crystal & case & theory & remark & log10 of the forward rate constant in s⁻¹ (200 °C) & log10 of the forward rate constant in s⁻¹ (300 °C) & log10 of the forward rate constant in s⁻¹ (400 °C) & log10 of the backward rate constant in s⁻¹ (300 °C, per site at unit coverages) & log10 of the reaction probability per collision from the gas (300 °C) \\
\hline
reaction dmbd* → CH3C(CH)C(CH2)CH3* + H* on Ru(10-11) & dmbd: 2,3-dimethylbutadiene & harmonic transition-state theory on r²SCAN+rVV10//rev-vdW-DF2 & the same calculation in rev-vdW-DF2 missed its lab check on barriers & 12.2 & 12.4 & 12.5 & 5.9 & 0.0 \\
reaction MoCp(CO)2(NO)* → Mo(CO)2(NO)* + (Cp)* on Mo(110) & - & harmonic transition-state theory on RPBE//rev-vdW-DF2 & it probably has a faster way to split; DFT didn't follow the whole path & -15.0 & -10.0 & -6.4 & -7.1 & -0.2 \\